Simulation summary

At the HSE06 on r2SCAN geometries level, InP (F-43m) with Y on 6.25% of the In sites (1.2×10²¹ cm⁻³) (periodic array of neutral dopants, at the undoped r2SCAN+rVV10 lattice, no spin-orbit coupling) (remark: not checked against measurements) shows a band centre of the lowest Y d band within the conduction band, measured from the valence band maximum of 3.21 eV, a minimum energy of the lowest Y d level in the CB, measured from the valence band maximum of 3.21 eV, a maximum energy of the lowest Y d-derived band within the conduction band above E_VBM of 3.21 eV, a filling of the lowest Y d level in the conduction band of 0.0 % and an Y character of the lowest Y d-derived conduction-band level of 52 %.